According to HSE06-D3(BJ) on r²SCAN+rVV10 geometries, one F atom on free-standing monolayer H-phase WS2 with the closest cross-face pair of S vacancies (where it lands) has a net spin moment of 1 μB and a calculated gap between the filled and empty levels at Γ (in a periodic sheet of 79 atoms) of 1.02 eV.
At the rev-vdW-DF2 level, interstitial O in the subsurface region of the Si/Ti-terminated C54 TiSi2(131) surface (axes a < b < c, 1.4 O atoms/nm², most stable site up to 2.15 Å deep) (remark: run without spin, though it may be magnetic) shows a largest displacement of a host atom of 1.19 Å and a strain energy of the host lattice of 1.24 eV.
At the DFT-PBEsol level, the band of the bend of OH bonded to Hf and In (the lower in wavenumber of 2 such; one mode per cell) at the reacting site after the step O-H* + InMe3 → O-InMe2* + CH4 on hydroxylated m-HfO2(-111) with 2.3 terminal and 2.3 bridging OH groups per nm² (1.3 nm² cell) (remark: not checked against measurements; another conformer than in r2SCAN+rVV10; noisy force constants; the product may have lower forms) shows an infrared intensity (per cell, field normal to the surface) of 38 km/mol.
At the RPBE//rev-vdW-DF2 level, the fragmentation of surface-bound IrCl(CO)3 into surface-bound IrCl(CO)2 and CO on IrAl(110) with Al/Ir termination and a pre-existing Ir adlayer of 15.6 atoms nm⁻² (1.02 nm² cell) (remark: the barrier may be far too high, as the path may not begin at the reactant's lowest pose; the clean surface's value is doubtful) shows an energy of the transition state less that on the clean surface, both relative to the gas of -0.46 eV.